First-principles data

With r²SCAN+rVV10, we obtain for a two-dimensional (2D) nanosheet of cobalt(IV) oxide (remark: doubtful: it includes the strain energy of another functional's geometry) a ΔE_f of -0.99 eV per atom.
With PET-OMAD-S+D3(BJ) (machine-learned potential), we obtain for In2GaN3 (P3m1) a ΔE_f of -0.21 eV per atom.
Calculations on As2 Co1 Cu1 P2 (P1) (4/4 superlattice) with LDA yield a ΔE_f of -0.16 eV per atom.
With PBEsol, we obtain for In2AlNSb2 (I-4m2) a ΔE_f of 0.16 eV per atom.
Calculations on Cd4S3Se (Amm2) with r²SCAN (remark: doubtful: it includes the strain energy of another functional's geometry) yield a ΔE_f of -0.78 eV per atom.
With r²SCAN+SOC, we obtain for SnGePAs (Cm) (remark: doubtful: it includes the strain energy of another functional's geometry) a ΔE_f of 0.06 eV per atom.
With PET-OMat-S (machine-learned potential), we obtain for Al1 As2 Ga1 In1 Sb1 (Pmm2) (1/1 superlattice) a ΔE_f of -0.24 eV per atom.
Calculations on a two-dimensional (2D) nanosheet of Sb2 Se2 Te1 with r²SCAN (remark: doubtful: it includes the strain energy of another functional's geometry) yield a ΔE_f of -0.21 eV per atom.
Calculations on Hf3 Ta3 Ti2 (Pmmm) (1/1 superlattice) with RPBE (remark: doubtful: it includes the strain energy of another functional's geometry) yield a ΔE_f of 0.17 eV per atom.
With PET-OMat-S (machine-learned potential), we obtain for Ag1 Au1 Co4 Zn2 (P21/m) (2/2 superlattice) a ΔE_f of 0.18 eV per atom.
With r²SCAN, we obtain for Ge3 Ni2 Pd2 Si1 (Pm) (2/2 superlattice) a ΔE_f of -0.37 eV per atom.
Calculations on I1 P1 Zn2 (R3m) with rVV10 (remark: doubtful: it includes the strain energy of another functional's geometry) yield a ΔE_f of -0.43 eV per atom.
Calculations on C2 Ga1 In1 Mn6 (Fm-3m) (1/1 superlattice) with PET-OMat-S (machine-learned potential) yield a ΔE_f of -0.11 eV per atom.
With PBEsol, we obtain for Co3SiGe (P-6m2) (1 + 1 superlattice) a ΔE_f of -0.25 eV per atom.
Calculations on Ga3AlN2SbP (Cm) (1 + 1 superlattice) with LDA (remark: doubtful: it includes the strain energy of another functional's geometry) yield a ΔE_f of -0.26 eV per atom.
Calculations on Hf1 S6 Se2 Sn2 Zr1 (P3m1) (1/1 superlattice) with PBE+D3(BJ) yield a ΔE_f of -1.02 eV per atom.